Simulation summary

GGA-PBEsol run on GeSi₂O₆ (#21), (010) in-plane biaxial strain of +2% finished: energy relative to the unstrained cell = 6.146 meV/atom, mean in-plane stress, positive in tension = 3.517 GPa
PET-OMat-S (machine-learned potential) run on HfMoN₂ (#164), (0001) in-plane biaxial strain of -4.5% finished: energy relative to the unstrained cell = 55.54 meV/atom, mean in-plane stress, positive in tension = -21.23 GPa
rigid-ion Morse (force field) run on ordered Sr₀.₅Ca₀.₅TiO₃ (#121), (001) in-plane biaxial strain of -4.5% finished: energy relative to the unstrained cell = 42.22 meV/atom, mean in-plane stress, positive in tension = -13.68 GPa
GGA-PBEsol run on SnPbSeTe (#11), (100) in-plane biaxial strain of -1.2% (remark: doubtful) finished: energy relative to the unstrained cell = 2.433 meV/atom
CHGNet 0.3.0 (machine-learned potential) run on InSe, ultrathin sheet, uniaxial Δa/a0 = +1%, with a the shortest lattice vector finished: energy relative to the unstrained cell = 0.190 meV/atom, uniaxial stress, positive in tension = 0.101 N/m
MACE-MPA-0 (machine-learned potential) run on Cs6AuCuO2 (P-6m2), +0.5% biaxial strain in the (0001) plane finished: energy relative to the unstrained cell = 0.155 meV/atom, mean in-plane stress, positive in tension = 0.128 GPa
GGA-PBEsol run on B-Nb₂O₅, [100] axis strained by -1.5%, remaining dimensions unchanged finished: energy relative to the unstrained cell = 2.575 meV/atom, uniaxial stress, positive in tension = -4.330 GPa
MACE-MPA-0 (machine-learned potential) run on NbMoSe4, sheet, +2.25% biaxial strain in its plane finished: energy relative to the unstrained cell = 9.812 meV/atom, mean in-plane stress, positive in tension = 2.101 N/m
vdW-DF2 run on ordered In₀.₄Ga₀.₂Al₀.₄Sb (#8), (001) in-plane biaxial strain of -3% finished: energy relative to the unstrained cell = 13.49 meV/atom, mean in-plane stress, positive in tension = -2.084 GPa
PET-MAD-S 1.6 (machine-learned potential) run on TaVRe (#74), uniaxial strain ∥ [001]: +1% finished: energy relative to the unstrained cell = 0.674 meV/atom, uniaxial stress, positive in tension = 1.433 GPa
PET-OMat-S (machine-learned potential) run on TaVO₅ (#11), (010) in-plane biaxial strain of +1.5% finished: energy relative to the unstrained cell = 4.290 meV/atom, mean in-plane stress, positive in tension = 3.275 GPa
PET-OMAD-S (machine-learned potential) run on Ag₃CuAl₈ (#21), (001) in-plane biaxial strain of -1.6% finished: energy relative to the unstrained cell = 3.433 meV/atom, mean in-plane stress, positive in tension = -2.164 GPa
GGA-PBE run on ordered Mg₀.₅Zn₀.₅O (#166), (0001) in-plane biaxial strain of +1% finished: energy relative to the unstrained cell = 1.881 meV/atom, mean in-plane stress, positive in tension = 3.283 GPa
PBEsol+D3(BJ) run on zinc-blende ZnS (F-43m), -1.5% biaxial strain in the (110) plane finished: energy relative to the unstrained cell = 4.127 meV/atom, mean in-plane stress, positive in tension = -2.175 GPa
r²SCAN run on beta-Ag₂Te, (010) in-plane biaxial strain of +1.6% finished: energy relative to the unstrained cell = 3.474 meV/atom, mean in-plane stress, positive in tension = 1.494 GPa
rigid-ion Morse (force field) run on Mg₂ZnO₃ (#156), (0001) in-plane biaxial strain of -1.6% finished: energy relative to the unstrained cell = 2.902 meV/atom, mean in-plane stress, positive in tension = -2.567 GPa